Calculated properties

r²SCAN gives Mg3AlP3 (space group P2_1/c) an atomization energy per atom of 3.45 eV atom⁻¹.
r²SCAN+rVV10 gives Na2SnTeO6 (space group P6_322) an atomization energy per atom of 4.26 eV atom⁻¹.
r²SCAN predicts that NpOI (space group P4/nmm) has an atomization energy per atom of 5.55 eV atom⁻¹.